Computed values

isolated AlN(110) slab of 7 cation planes built from the B1 (Fm-3m) phase, nothing adsorbed on either face by r²SCAN+rVV10 (remark: not checked against measurements) → surface stress along the 2.85 Å cell edge (tensile positive) -8.45 N/m, in-plane surface stress normal to the 2.85 Å lattice vector (positive = tensile) 11.09 N/m, absolute in-plane shear surface stress parallel to the 2.85 Å cell edge 0.01 N/m